h-BaTiO3 / G0W0 from r2SCAN / Eg,dir − Eg (G0W0 on r2SCAN): 0.00 eV